Calculated properties

formula & symmetry & system & functional & remark & result \\
\hline
adsorbate-free amorphous InGaZnO$_4$ & - & etch step CHF3(g) → CHF2 (on 1 O) + F (on 1 Ga), with the surface's O-Ga parted (CHF3 breaking its C-F bond), simulation cell with a 1.16 nm² cross-section parallel to the surface & transition-state theory on r2SCAN+rVV10 & not checked against measurements; a lower path may exist; one patch of a glass that a learned potential made & log10 r (r in s⁻¹ per free site) from the gas phase at 1 Torr, 250 °C -9.1; log10 r (r in s⁻¹ per free site) from the gas phase at 1 Torr, 600 °C -4.3; lg(k/s⁻¹) at 25 °C, reactant already adsorbed -18.9; lg(k/s⁻¹) at 250 °C, reactant already adsorbed -5.2; lg(k/s⁻¹) at 600 °C, reactant already adsorbed 2.1 \\
the aqueous cleavage of the Si-N bond of SiF3-NHSiH3 (a cluster model of silicon nitride) by HF2⁻ & - & 6 further explicit waters, etchant at 1 mol/L, associative path & ωB97M-V/SMD//B3LYP-D4 & this method missed its lab check; rough, as its top isn't a saddle; ωB97M-V's Si-N barriers are far below those from measured etch rates & free energy of activation ΔG$_{act}$ (25 °C, max. rise from reactants or any prior minimum) 33.3 kJ/mol; log10 k (Eyring, per bond, k in s⁻¹, 25 °C, 1 M etchant) 7.0 \\
tetragonal MoSi$_2$ & I4/mmm & atomic site-swapping disorder, LRO parameter η = 0.90 (η = 1 perfectly ordered, η = 0 random), spins initialized parallel & GGA-PBEsol & relaxed without spin & typical nearest-neighbour Mo–Mo separation 3.15 Å; typical nearest-neighbor distance from Mo to Si 2.57 Å; typical nearest-neighbour Si–Si separation 2.58 Å \\
Ru(CH3NC(CH3)NCH2)(Me-amd) adsorbed on Al/Ru-terminated RuAl(110) & - & Me-amd: N,N'-dimethylacetamidinate & rev-vdW-DF2 & - & nearest surface Al distance from adsorbate Ru 2.29 Å; shortest ruthenium-ruthenium bond from adsorbate to surface 2.94 Å; nearest surface Ru distance from adsorbate C 2.18 Å; nearest surface Ru distance from adsorbate N 2.07 Å; largest Ru-N bond length inside the adsorbate 2.10 Å; largest C-N bond length inside the adsorbate 1.47 Å \\
dissociation of adsorbed H$_2$ into 2 adsorbed H on Al-terminated Al$_3$Ta(110) precovered with Ta at 15.8 atoms/nm² & - & 1.4 nm² of surface per periodic cell & harmonic transition-state theory on rev-vdW-DF2 & this method missed its lab check on clean surfaces' barriers; an adsorbed state may be short-lived; it may split as it lands & log₁₀ of the forward rate constant k$_f$ (s⁻¹) at 200 °C 12.8; log₁₀ of the forward rate constant k$_f$ (s⁻¹) at 300 °C 12.7; log₁₀ of the forward rate constant k$_f$ (s⁻¹) at 400 °C 12.7 \\
transition state in the aqueous cleavage of the Hf-O bond of HfF3-OSi(OH)3 (a cluster model of a silicate of Hf) by water & - & 3 further explicit waters, in pure water, hydrolysis; at this point: Hf-O breaks & ωB97M-V/SMD//B3LYP-D4 & - & Hf(central)–O(leaving) Wiberg index 0.13; IAO-derived charge of the hafnium center 1.86 e; IAO partial charge of the leaving oxygen atom -0.90 e \\
α-quartz (SiO$_2$) (0001) with 9.7 geminal SiOH/nm², 9.7 OH/nm² replaced by Cl & - & recoil ejection of OSiCl3 from the surface, T = 0 K, supercell area 1.44 nm², one trajectory following a 21.11 eV outward normal recoil of the whole OSiCl$_3$ species, with its O atom 2.95 Å deeper than the topmost atom and 1 O–Si bond to the surface & r2SCAN molecular dynamics & - & attractive force drawing OSiCl$_3$ back to the surface after 9.9 fs 4.99 eV/Å; attractive force drawing OSiCl$_3$ back to the surface after 20.25 fs 6.01 eV/Å; attractive force drawing OSiCl$_3$ back to the surface after 32.58 fs 7.42 eV/Å; attractive force drawing OSiCl$_3$ back to the surface after 45.79 fs 6.34 eV/Å; attractive force drawing OSiCl$_3$ back to the surface after 63.01 fs 2.07 eV/Å; attractive force drawing OSiCl$_3$ back to the surface after 82.93 fs 2.95 eV/Å \\
hydroxylated α-Al2O3(0001), with 15.3 bridging OH per nm² & - & band of the O-H stretch of hydrogen-bonded OH bonded to two Al (2 modes per cell) at the reacting site before the step O-H* + (O)2HfCl2* → (O)3HfCl* + HCl (earlier: HfCl4 binds at O-H and loses Cl as HCl, then the grafted group loses Cl as HCl to another O-H), 1.4 nm² cell & r2SCAN+rVV10 & such values missed their lab check in r2SCAN+rVV10 & harmonic vibrational frequency (intensity-weighted average) 3604 1/cm; harmonic wavenumber after deuteration (H → D) 2625 1/cm \\
TeH(N(SiMe3)2) + e⁻ → TeH + [N(SiMe3)2]⁺ (rearranged) + 2 e⁻, gas phase & - & hmds: bis(trimethylsilyl)amido & r2SCAN-D4//ωB97X-D3(BJ) & not checked against measurements & reaction threshold energy from thermochemistry at 0 K 7.83 eV \\
β-Si$_3$N$_4$ & - & Hf$_\text{Si}$–P$_\text{Si}$ complex, energetically preferred configuration in each charge state & DD-r2SCAN & its two charges lie on unlike sites or axes; not checked against measurements & transition level (-1/-3) above E$_v$ 5.19 eV; pressure derivative of the (-1/-3) level position above the valence-band maximum 7 meV/GPa; ∂(E$_{CBM}$ − ε(-1/-3))/∂P 7 meV/GPa \\
EI fragmentation Fe(CO)$_3$(PF$_3$) + e⁻ → [PF$_3$]⁺ + Fe(CO)$_3$ + 2e⁻ (gas phase) & - & - & B2GP-PLYP-D3(BJ)//ωB97X-D3(BJ) & not checked against measurements; a ground state's spin is unsure; spin-contaminated & reaction threshold energy from thermochemistry at 0 K 13.10 eV \\
third transition state in the aqueous cleavage of the W-O bond of WO2(OH)-OWO2OH (a cluster model of WO3) by acetic acid & - & 3 further explicit waters, etchant at 1 mol/L, a path on which the metal first binds the new group; at this point: W-O breaks & ωB97M-V/SMD//B3LYP-D4 & - & IAO-derived charge of the tungsten center 2.10 e; IAO partial charge of the leaving oxygen atom -0.82 e \\
triclinic Ge$_4$Se$_3$S & P$\bar{1}$ & P$_\text{Ge}$, ordered alloy, Wyckoff position 2i, coordination 1 S + 2 Se, d$_{avg}$ = 2.53 Å, Δμ = 0 relative to the pure elements & HSE & not checked against measurements & midgap formation energy 1.10 eV; stable charge state q at midgap E$_F$ 1 e; defect formation energy at the valence band maximum (q = +1) 0.37 eV; defect formation energy at the valence band maximum (q = -1) 2.18 eV \\
Hf–O bond cleavage by F⁻ in the hafnium silicate cluster model HfF$_3$-OSi(OH)$_3$ in aqueous solution & - & 3 added explicit waters, c(etchant) = 1 mol/L, via initial addition of the new group to the metal & r2SCAN-D4/SMD//B3LYP-D4 & this method missed its lab check; the change with temperature is unreliable; the metal has fewer neighbors than in many solids, so may react far more easily than its film; the metal may hold too few waters; ωB97M-V's barriers on metals are below measured ones; forms with a further bridge, which can be much lower, were left out & log10 k (Eyring, per bond, k in s⁻¹, 80 °C, 1 M etchant) 5.4 \\
cubic ScAl$_3$ & Pm$\bar{3}$m & freestanding 3.07 nm thick membrane with (111) surface orientation, made, 13 atomic planes, ordered array of 3.5 F adatoms per nm² on the upper surface & RPBE on rescaled r2SCAN geometries & not checked against measurements & E$_{ads}$ per F atom (vs. ½ F$_2$, negative = exothermic, ZPE excluded) -4.11 eV \\
Zr-doped layered hexagonal AlN with charge-compensating cation vacancies (Zr on 6.25%, vacancies on 2.08% of cation sites), layers held flat & - & in-plane lattice fixed to that of wurtzite (0001) at +2% biaxial strain, one Al$_{44}$Zr$_3$N$_{48}$ special quasirandom structure & HSE06 on r2SCAN+rVV10 geometries & this method missed its lab check & calculated band gap E$_g$ (counting any defect levels) 3.7 eV \\
excess Co atom in non-crystalline Sc$_2$O$_3$ & - & E$_F$ halfway between the valence and conduction band edges & r²SCAN & not checked against measurements; a learned potential made the glass & equilibrium charge state 2 e \\
non-crystalline In-Ga oxide of metal composition In:Ga = 1:5 & - & O atom (bonded to 1 In and 2 Ga at 1.80 to 2.17 Å), defect-free quenched configuration #4 & HSE06 on r2SCAN geometries & such values missed their lab check; a learned potential made the glass & ¹⁷O QCC (C_Q) -4.74 MHz \\
adsorbed BHF on Rh(100) & - & - & rev-vdW-DF2 & this method missed its lab check; some starts fell apart, so it may be short-lived & E$_{form}$ (ref. BH$_3$(g), HF(g), H$_2$(g)) -2.42 eV \\
loss of one Cl atom from adsorbed SiCl$_3$N(CH$_3$)$_2$ to the Si/Ti-terminated Ti$_5$Si$_3$(0001) surface, leaving SiCl$_2$N(CH$_3$)$_2$* and Cl* & - & - & harmonic transition-state theory on optB88-vdW//rev-vdW-DF2 & the same calculation in rev-vdW-DF2 missed its lab check on barriers; the program warned about an electronic state; the saddle is mainly another motion than the bond's breaking & log₁₀ of the forward rate constant k$_f$ (s⁻¹) at 200 °C 12.6; log₁₀ of the forward rate constant k$_f$ (s⁻¹) at 300 °C 12.8; log₁₀ of the forward rate constant k$_f$ (s⁻¹) at 400 °C 12.9; log10(k$_{rev}$/s⁻¹) at 300 °C, per site at unit coverages -20.7; log10 of the reaction probability per incident gas molecule at 300 °C 0.0 \\
monoclinic HfO2 & P21/c & Sn on Hf's site next to W on Hf's site, charge -2, spin 1, about C1 symmetry, nucleus: O with 2 Hf at 2.05 to 2.09 Å and 1 W at 2.08 Å, 2.08 Å from the atom with the most spin & r2SCAN on HSE06 geometries & in a test radical the isotropic part was over 25% off the all-electron value & a$_{iso}$(¹⁷O) -2.25 MHz; uniaxial hyperfine constant b of the oxygen-17 nucleus (A∥ = a + 2b) -2.63 MHz \\
O vacancy with added Cl near the interface of nitrided SiO2 on the polar faces of 4H-SiC & - & depth 0.9 Å in the nitrided amorphous SiO$_2$ from interface 1 with the Si-face (0001) 4H-SiC & HISS & one site in one model; not checked against measurements & passivation reaction energy referenced to Cl$_2$ molecules, with the Fermi level at midgap of 4H-SiC (negative = exothermic) -2.02 eV; passivation energy ΔE$_{pass}$ with HCl as precursor and 1/2 H$_2$ as by-product (negative = exothermic), E$_F$ at midgap of 4H-SiC -1.00 eV \\
In3AlAs4 & P-43m & Ag on In's site, an ordered alloy & HSE & spin-orbit coupling matters here, and is left out; may be too deep; less sure for a partly filled d or f shell & acceptor level (0/-1) above E$_v$ 0.35 eV; acceptor level (0/-1) below E$_c$ 0.69 eV \\
bare rutile SnO2(110) & - & ordered monolayer of the carboxylic acid C5H10O2 (R-COOH → RCOO* + H*, R = butyl, H* on a surface anion), 3.11 molecules per nm², 2 per cell & BEEF-vdW on rev-vdW-DF2 geometries & not checked against measurements; sensitive to the slab's thickness & energy change per molecule on reaction of the gas with the uncoated surface (negative if energy is released) -2.27 eV \\
the reaction H2O* → OH* + H* on Ir(211) precovered with 1.6 acac per nm² & - & 1.82 nm² cell, acac: acetylacetonate & harmonic transition-state theory on optB88-vdW//rev-vdW-DF2 & the same calculation in rev-vdW-DF2 missed its lab check on clean surfaces' barriers; the layer has a lower arrangement that the search missed; counts from the reactant's rearranged layer; the top may be too high, as its layer is in a higher form than the reactant's; the search may have missed a lower arrangement of the layer; any barrier to entering the layer is left out & log10 of the reactive sticking coefficient at 300 °C, neglecting site blocking by the layer -1.7 \\
V_P near the HfO$_2$/InP(001) interface with In termination & - & 4.9 Å into the InP from interface 2, the lower cation-terminated (001) face of InP against HfO2, at a site bonded to 4 In & HISS & one site in one model; the same calculation in HSE06 missed its lab check & thermodynamic charge transition level ε(+1/-1) referenced to the InP valence band maximum 1.15 eV \\
zincblende ZnSe & - & H$_\text{Se}$, +1 charge state, H displaced from the lattice site on relaxation, without phonon–carrier scattering & PBEsol (partly with r2SCAN force constants) + T-matrix and Boltzmann transport & the same calculation in r2SCAN missed its lab check on dopants that give free carriers; the defect's scattering is probably a little low & defect concentration n$_d$ that lowers κ$_L$ by 10% at 300 K 7e+18 cm⁻³; defect concentration n$_d$ that lowers κ$_L$ by 50% at 300 K 1e+20 cm⁻³ \\
bare (0001)-oriented cobalt surface & - & ordered monolayer of the phosphonic acid C18H39O3P (R-PO(OH)2 → RPO3H* + ½ H2, R = octadecyl), 3.81 molecules per square nanometre, with 1 in the computational cell & rev-vdW-DF2 & this kind of calculation missed its lab check & monolayer thickness (top atom of the uncoated surface to top atom of the molecules, excluding H) 17.4 Å \\
wurtzite GaN & - & As$_\text{N}$–Be$_\text{Ga}$ complex, charge +1, Cs symmetry, local vibrational mode: the 7th highest of 7, in a phonon gap & r²SCAN & its lab check passed, but had no case like this; the structure may be metastable in r2SCAN; the structure changed as it relaxed & ω$_{harm}$ 383 1/cm; mode wavenumber in the harmonic approximation (one N 1.71 Å from the defect's Be labelled as ¹⁵N rather than ¹⁴N) 379 1/cm \\
Mo & Im$\bar{3}$m & ordered alloy with vanadium at a site fraction x = 1/16 on the molybdenum sublattice, uncharged Mo$_{15}$V ordered cell, symmetry Pm-3m, pulled along [100] under uniaxial stress & r²SCAN & - & E$_{strain}$ at tensile strain ε = 15% 295.3 meV atom⁻¹; E$_{strain}$ at tensile strain ε = 17.5% 361.3 meV atom⁻¹ \\
beta-SiC & - & F$_\text{C}$, charge state +2, 1 unpaired electron, free-carrier scattering neglected & r2SCAN + T-matrix and Boltzmann transport & this method missed its lab check on dopants that give free carriers; the defect's scattering is probably a little low; leaves out scattering by the defect's spin or reorientation; may not be converged in the phonon mesh; rough, as an atom is too loosely held to be harmonic & defect concentration n$_d$ that lowers κ$_L$ by 10% at 300 K 2.8e+18 cm⁻³; defect concentration n$_d$ that lowers κ$_L$ by 50% at 300 K 3.8e+19 cm⁻³ \\
W(110), with half a layer of O in threefold hollows (2×1), after adsorbing 3.5 Cl per nm² & - & reaction Cl(g) → Cl(surface), 1.13 nm² cell & RPBE//r2SCAN+rVV10 & r2SCAN+rVV10 missed its lab check & mean energy of reaction for building up this coverage from zero -3.10 eV \\